DFT results

[BEEF-vdW] ordered Pt4Sn0.5Ge0.5 [C2/m, monoclinic]: volume per atom = 17.8 Å^3/atom
[DFT-HSE06] ordered Mg0.25Zn0.75GeAs2 [P1, triclinic]: average distance d_avg from Mg to the 4 nearest atoms = 2.584 Å
[DFT-HSE06] thortveitite-type indium germanate [C2/m, monoclinic], shear strain of +1.2% between the [100] and [010] directions: lowest ω_opt(Γ) (< 0 if imaginary) = 43.49 cm-1
[PBEsol+SOC] ZnAl4As4Se [R3m, rhombohedral]: computed minimum direct band gap = 1.367 eV